Within HSE06, an As-on-S substitution (As_S) in ordered GeSe₀.₇₅S₀.₂₅ (space group P1̄, no. 2) (alloy with an ordered atomic arrangement) (remark: may be too deep; not checked against measurements) is found to have a (0/-) defect level above the top of the valence band of 0.13 eV and a (0/-) defect level below the bottom of the conduction band of 1.33 eV.

Within r2SCAN, a Mn-on-Si substitution (Mn_Si) in 3C-carborundum (lowest formation energy configuration for each q) (remark: not checked against measurements) is found to have a (+/0) defect level above the top of the valence band of 1.08 eV, a d(ET − EV)/dp, +1/0 level of 10 meV/GPa and a pressure coefficient of the depth of the (+1/0) charge transition level below the conduction band edge of -13 meV/GPa.

Within HSE06, 1T-PtS₂ (monolayer, free-standing), defect: Al adatom (remark: the same atoms are lower as another defect; such values missed their lab check) is found to have a (+/0) defect level above the top of the valence band of 1.31 eV, a (+/0) defect level below the bottom of the conduction band of 1.38 eV, a position of the +1/0 defect transition level relative to E_vac of -5.71 eV, a (0/-) defect level above the top of the valence band of 2.27 eV, a (0/-) defect level below the bottom of the conduction band of 0.42 eV and a position of the 0/-1 defect transition level relative to E_vac of -4.75 eV.

A Gd-on-Si substitution (Gd_Si) in alpha-quartz silicon(IV) oxide was studied in r2SCAN with HSE06 band edges (remark: an unsure finite-size correction; the carriers may be the host's own; a charge may not be stable; the host's gap may be too narrow; the carriers probably lie mostly on the host's atoms; this method missed its lab check; 4f levels left out), where its (2+/+) defect level above the top of the valence band equals 0.36 eV and its (2+/+) defect level below the bottom of the conduction band equals 7.43 eV.

A vanadium-on-In substitution in IGZO (space group R3m, no. 160) was studied in r2SCAN with HSE06 band edges (remark: less sure for a partly filled d or f shell; the host's gap may be too narrow; this method missed its lab check), where its (2+/+) defect level above the top of the valence band equals 1.40 eV, its (2+/+) defect level below the bottom of the conduction band equals 1.63 eV, its (+/0) defect level above the top of the valence band equals 2.27 eV and its (+/0) defect level below the bottom of the conduction band equals 0.76 eV.

Within r2SCAN+rVV10, N on S's site beside N on S's site in the same plane in free-standing monolayer 2H-WS2 (remark: such values missed their lab check) is found to have a (+/0) defect level above the top of the valence band of -0.31 eV, a (+/0) defect level below the bottom of the conduction band of 2.29 eV, a position of the +1/0 defect transition level relative to E_vac of -6.27 eV, a (0/-) defect level above the top of the valence band of 1.02 eV, a (0/-) defect level below the bottom of the conduction band of 0.96 eV and a position of the 0/-1 defect transition level relative to E_vac of -4.94 eV.

Ce on Si's site in α-Si3N4 (space group P31c) (on the 6c site with 4 N neighbours at a mean 1.74 Å) was studied in G0W0 from r2SCAN + r2SCAN relaxation energies (remark: less sure for a partly filled d or f shell; the host's gap may be too narrow; a doubtful quasiparticle; not converged with the cell's size; not checked against measurements), where its (0/-) defect level above the top of the valence band equals 3.00 eV.

Within HSE06, F_ad on free-standing ML β-As (remark: depends on the cell's size; such values missed their lab check) is found to have a (+/0) defect level above the top of the valence band of 0.74 eV, a (+/0) defect level below the bottom of the conduction band of 1.53 eV and a position of the +1/0 defect transition level relative to E_vac of -5.12 eV.

Within r2SCAN, F on O's site next to interstitial H in monoclinic HfO2 (space group P21/c) (on the O site with 3 Hf neighbours at a mean 2.08 Å, net spin 1 μB at charge -1 and 0 μB at charge -2, in a metastable form at charge -2) (remark: one charge is never the lowest (negative U); one charge would lose its carrier to a band; this method missed its lab check) is found to have a (-/2-) defect level above the top of the valence band of 4.87 eV and a (-/2-) defect level below the bottom of the conduction band of -0.28 eV.

Within DD-RSH-CAM, an Al-on-Zr substitution (Al_Zr) in ordered PbZr₀.₅Ti₀.₅O₃ (space group R3m, no. 160) (remark: this method missed its lab check) is found to have a (2+/-) defect level above the top of the valence band of 0.85 eV and a (2+/-) defect level below the bottom of the conduction band of 3.54 eV.

Within r2SCAN+rVV10 with HSE06 band edges, an interstitial Mo atom (Moᵢ) in alpha-diantimony tritelluride (remark: an unsure finite-size correction; a lower state may be missing; spin-orbit coupling matters here, and is left out; less sure for a partly filled d or f shell; a charge may not be stable; this method missed its lab check) is found to have a (2+/0) defect level above the top of the valence band of 0.24 eV and a (2+/0) defect level below the bottom of the conduction band of 0.19 eV.

Within r2SCAN+rVV10 on r2SCAN geometries, interstitially incorporated Sb in amorphous Al₂O₃ (energetically preferred site of each cell, arithmetic mean over cells) (remark: not checked against measurements; a learned potential made the glass) is found to have a (3+/+) defect level above the top of the valence band of 1.74 eV, a (+/0) defect level above the top of the valence band of 2.78 eV and a (0/-) defect level above the top of the valence band of 2.88 eV.

An interstitial Cr atom (Crᵢ) in ordered Sc₀.₁₂₅Al₀.₈₇₅N (space group Cm, no. 8) (alloy with an ordered atomic arrangement) was studied in HSE06 (remark: a lower state may be missing; less sure for a partly filled d or f shell; the host's gap may be too narrow; this method missed its lab check), where its (3+/2+) defect level above the top of the valence band equals 2.33 eV, its (3+/2+) defect level below the bottom of the conduction band equals 3.05 eV, its (2+/+) defect level above the top of the valence band equals 3.27 eV, its (2+/+) defect level below the bottom of the conduction band equals 2.11 eV, its (+/0) defect level above the top of the valence band equals 4.34 eV and its (+/0) defect level below the bottom of the conduction band equals 1.04 eV.

O_S in a puckered GeS single layer without substrate was studied in r2SCAN+rVV10+SOC (remark: such values missed their lab check), where its (0/-) defect level above the top of the valence band equals 2.16 eV, its (0/-) defect level below the bottom of the conduction band equals -0.21 eV and its position of the 0/-1 defect transition level relative to E_vac equals -3.17 eV.

Zn on Si's site next to a vacancy of Si in diamond cubic Si (space group Fd-3m) (in its lowest form at each charge) was studied in HSE06, where its (0/-) defect level above the top of the valence band equals 0.73 eV, its d(ET − EV)/dp, 0/-1 level equals 0 meV/GPa and its pressure coefficient of the depth of the (0/-1) charge transition level below the conduction band edge equals -17 meV/GPa.

Within HSE06, a Cl-on-As substitution (Cl_As) in zincblende aluminium arsenide (space group F4̄3m, no. 216) is found to have a (2+/0) defect level above the top of the valence band of 1.46 eV and a (2+/0) defect level below the bottom of the conduction band of 0.63 eV.

interstitially incorporated Sn in amorphous AlN (energetically preferred site of each cell, arithmetic mean over cells) was studied in r2SCAN (remark: not checked against measurements; a learned potential made the glass; a charge between them is left out, as it didn't stay on the guest), where its (4+/2+) defect level above the top of the valence band equals 0.30 eV.

A Na-on-B substitution (Na_B) in cubic boron monoarsenide (space group F4̄3m, no. 216) was studied in HSE06, where its (-/2-) defect level above the top of the valence band equals 1.46 eV and its (-/2-) defect level below the bottom of the conduction band equals 0.37 eV.

Within r2SCAN with HSE06 band edges, an interstitial As atom (Asᵢ) in ordered Hf₀.₅Zr₀.₅O₂ (space group P2₁, no. 4) (alloy with an ordered atomic arrangement) (remark: a lower state may be missing; the guest may have taken a host atom's site; the host's gap may be too narrow) is found to have a (-/3-) defect level above the top of the valence band of 3.72 eV and a (-/3-) defect level below the bottom of the conduction band of 1.99 eV.

Within rev-vdW-DF2, H_ads on free-standing monolayer penta-PdSe₂ (remark: such values missed their lab check) is found to have a (+/0) defect level above the top of the valence band of 0.23 eV, a (+/0) defect level below the bottom of the conduction band of 1.17 eV, a position of the +1/0 defect transition level relative to E_vac of -5.37 eV, a (0/-) defect level above the top of the valence band of 0.92 eV, a (0/-) defect level below the bottom of the conduction band of 0.47 eV and a position of the 0/-1 defect transition level relative to E_vac of -4.68 eV.

Within r2SCAN+rVV10+SOC, O2 on S's site in free-standing monolayer 1T-HfS2 (remark: depends on the cell's size; one charge is never the lowest in HSE06 (negative U); such values missed their lab check) is found to have a (0/-) defect level above the top of the valence band of 1.55 eV, a (0/-) defect level below the bottom of the conduction band of 0.01 eV and a position of the 0/-1 defect transition level relative to E_vac of -5.09 eV.

Interstitial W in wurtzite GaN (space group P63mc) (in its lowest form at each charge) was studied in DD-r2SCAN (remark: not checked against measurements), where its (4+/3+) defect level above the top of the valence band equals 1.13 eV, its d(ET − EV)/dp, +4/+3 level equals -9 meV/GPa and its pressure coefficient of the depth of the (+4/+3) charge transition level below the conduction band edge equals 46 meV/GPa.

Within dielectric-dependent range-separated hybrid r2SCAN, Si on Mo's site in free-standing monolayer 2H-MoTe2 (remark: such values missed their lab check) is found to have a (2+/+) defect level above the top of the valence band of -0.22 eV, a (2+/+) defect level below the bottom of the conduction band of 2.12 eV, a position of the +2/+1 defect transition level relative to E_vac of -5.62 eV, a (+/0) defect level above the top of the valence band of 0.44 eV, a (+/0) defect level below the bottom of the conduction band of 1.46 eV and a position of the +1/0 defect transition level relative to E_vac of -4.95 eV.

Within HSE06, a Ni-on-B substitution (Ni_B) in cubic boron nitride (lowest formation energy configuration for each q) (remark: not checked against measurements) is found to have a (0/-) defect level above the top of the valence band of 2.73 eV, a d(ET − EV)/dp, 0/-1 level of 6 meV/GPa and a pressure coefficient of the depth of the (0/-1) charge transition level below the conduction band edge of -3 meV/GPa.